Formula & Symmetry & Method & Bulk modulus B [GPa] \\
\hline
KB₂SbO₆ & R3̄, No. 148 & SevenNet-l3i5 (machine-learned potential) & 56 \\